Task: estimate the B2GP-PLYP-D3(BJ)//ωB97X-D3(BJ) result for the gas-phase dissociative ionization e⁻ + SnH2Me2 → SnHMe2 + H⁺ + 2 e⁻ (remark: not checked against measurements).
Answer: thermodynamic threshold energy at 0 K 16.74 eV